Calculated properties

With PBEsol + SOC + Landauer transport, we obtain for the Σ83 (735)[11-2] symmetric tilt grain boundary in CsCl-type IrAl (remark: the same calculation in r2SCAN missed its lab check on pure metals' clean boundaries; may not be converged) a RA of 8.87 fΩ m², a mean probability of electron backscattering at the interface of 73.2 % and a Landauer conductance per unit area of 0.08248 ×10¹⁵ S/m².
Calculations on near-interfacial oxygen vacancy in the Al₂O₃/GaN(0001) system (depth 2.7 Å in a-Al₂O₃ from interface 1 with the Ga face (0001) of GaN, site with 3 Al neighbours) with TASK (remark: one site in one model; includes a wider rearrangement of the stack; a nearby site is lower; a lower state of another sort isn't counted; the carrier is trapped on other atoms nearby; not converged with the cell's size; a lower structure may be missing; the same calculation in HSE06 missed its lab check) yield a Hubbard U of the defect level, U_eff, with q = +1 as the middle charge state of -0.65 eV.
With r2SCAN ΔSCF on r2SCAN+rVV10 geometries, we obtain for an O atom (bonded to C, and to Al of the surface; accepting an H bond from O) of intact adsorbed acetylacetone (enol) on amorphous Al₂O₃ with 7.2 OH groups/nm² (adsorbate coverage of 0.90 per nm²) (remark: not checked against measurements; one small patch, and a learned potential made the glass; the surface is metastable, as it has a lower form) a shift in oxygen 1s binding energy from that of oxygen bonded to carbon in acetylacetone vapor of 0.74 eV, an initial-state part of the O 1s shift (relative to O bonded to C in gaseous Hacac) of 1.58 eV and a final-state (screening) part of the O 1s shift (relative to O bonded to C in gaseous Hacac) of -0.84 eV.
With r2SCAN+rVV10, we obtain for the reaction Hf(NMe2)4 → C8H23HfN4* + H* (by C-H scission; Hf(NMe2)4 = tetrakis(dimethylamido)hafnium) at a full inhibitor layer of pyridine (bound by pyridine → C5H4N* + ½ H2; 4.6 per nm²) on pristine Mo(110) (surface cell area 1.54 nm²) a C–H distance of the forming or breaking bond in the activated complex of 1.79 Å, a H–Mo distance of the forming or breaking bond in the activated complex of 2.02 Å and a C–Mo distance of the forming or breaking bond in the activated complex of 3.85 Å.
With harmonic transition-state theory on r2SCAN+rVV10//rev-vdW-DF2, we obtain for the Langmuir–Hinshelwood reaction of Ta(NH₂)I* with H* yielding Ta(NH₂)* and HI* on N-terminated epsilon-TaN(101̄1) (remark: the same calculation in rev-vdW-DF2 missed its lab check on barriers; only an estimate, as no saddle converged) a log10 of the forward rate constant in s⁻¹ at 200 °C, per site at unit coverages of -15.2, a log10 of the forward rate constant in s⁻¹ at 300 °C, per site at unit coverages of -10.1, a log10 of the forward rate constant in s⁻¹ at 400 °C, per site at unit coverages of -6.5 and a 300 °C reverse rate constant per site at unit coverages, log10(k/s⁻¹) of 13.1.
With rev-vdW-DF2, we obtain for gaseous Al(C14H26N3)(Et)2 (C14H26N3 has SMILES CC(C)(C)NCc1ccc(CNC(C)(C)C)[n-]1) (from the crystal with space group P21/c, 4 formula units per primitive cell) a magnitude of the molecular dipole of 1.83 D, an average Al–N bond length of 2.140 Å and an average Al–C bond length of 1.994 Å.
Calculations on N_O in amorphous In-Ga-Zn-O (In:Ga:Zn = 3:1:2) (4-fold O site, pre-defect In–O distances 2.10/2.18/2.21/2.27 Å) with r2SCAN meta-GGA (remark: a learned potential made the glass; not checked against measurements, and a related check on crystals missed; the RPA puts such levels lower in energy; one site in one model; includes a lasting rearrangement of the glass) yield a transition level (-/+) below E_c of 0.44 eV.
With r2SCAN+rVV10//PBE0-D3(BJ), we obtain for the gas-phase reaction Al(N(CH3)2)2F → AlH(N(CH3)2)F + CH3NCH2 (remark: not checked against measurements) a reaction enthalpy Δ_rH at T = 298 K of 170.9 kJ/mol.
Calculations on WCl6 adsorbed on W(110) with optB88-vdW//rev-vdW-DF2 (remark: the same calculation in rev-vdW-DF2 missed its lab check on binding energies; some starts fell apart, so it may be short-lived) yield a harmonic-oscillator adsorption free energy at 10 Pa, 200 °C of -1.97 eV, a harmonic-oscillator adsorption free energy at 10 Pa, 300 °C of -1.73 eV and a harmonic-oscillator adsorption free energy at 10 Pa, 400 °C of -1.50 eV.
With DD-r2SCAN, we obtain for a Pt interstitial (Ptᵢ) in wurtzite gallium mononitride (lowest-energy configuration for each charge state) (remark: not checked against measurements) a ΔV_rel (q = +1, E_F = E_V) of 22.2 Å³, a V_rel (q = +1, E_F = CBM) of 28.2 Å³, a dE_f/dε_∥ ((001) biaxial strain, tension positive, charge state +1, E_F = E_VBM) of -471 meV/%, a lowest slope of formation energy vs. tensile strain among defect orientations, uniaxial stress along [100], charge +1, Fermi level at the valence band maximum of -182 meV/% and a strain coefficient of the formation energy (tension positive) for uniaxial loading along [100] with free lateral relaxation, most positive over orientations, charge +1, Fermi level at E_V of -133 meV/%.
Calculations on an isolated system of one neutral fluorine atom and one neutral indium atom (energies in the center-of-mass system, collision at zero impact parameter, lowest state found) with scalar-relativistic LDA (remark: not checked against measurements) yield a closest-approach distance at 1 eV of 1.437 Å, a closest-approach distance at 3 eV of 1.398 Å, a closest-approach distance at 10 eV of 1.301 Å, a closest-approach distance at 30 eV of 1.150 Å, a closest-approach distance at 100 eV of 0.918 Å and a closest-approach distance at 300 eV of 0.690 Å.
With r2SCAN+rVV10, we obtain for a top Al atom (originally bonded to 5 F) carrying 2 HCOO (the surface has 2 F fewer) on AlF₃ in the amorphous phase (1.39 nm² supercell) (remark: a state may be metastable; one site of one small amorphous model) an Al Bader charge of 2.63 e, a total Bader charge of the ligands of -1.69 e, an outward displacement of the Al atom of 0.29 Å, a minimum Al-surface bond length of 1.81 Å and a remaining surface coordination of the Al atom, ligands excluded of 3.